Computed values

formula; system; method; remark; result
uncovered, distorted (100) face of TaN in its cubic phase; "surface Ta atom (bonded to 5 N and H, and to C of the adsorbate; 0.6 Å below the adsorbate-free surface's top heavy atom; one of 2 alike) beside intact adsorbed AlEt3, 0.65 nm⁻² coverage"; r2SCAN ΔSCF on r2SCAN+rVV10 geometries; "its lab check passed, but had no case like this; the thin slab distorts; the surface is metastable, as it has a lower form; the slab is probably too thin, so it may be 0.4 eV off; its calibration, in a metal, may not carry over"; Ta 4f7/2 core-level binding energy relative to EF (calibrated against one experimental peak) 23.87 eV
bare Ta(110); "surface Ta atom (bonded to H and 10 Ta, and to 2 C of the adsorbate; 0.1 Å above the adsorbate-free surface's top heavy atom; one of 2 alike) beside reacted GaEt3 (split into C2H5Ga (on Ta), C2H5 (on Ta), C2H4 (on Ta) and H (on Ta)), coverage 0.81 per nm²"; RPBE ΔSCF on r2SCAN+rVV10 geometries; "its lab check passed, but had no case like this; other products may be lower"; "Ta 4f7/2 core-level binding energy relative to EF (calibrated against one experimental peak) 22.00 eV; Ta 4f7/2 binding energy shift relative to the substrate peak 0.44 eV"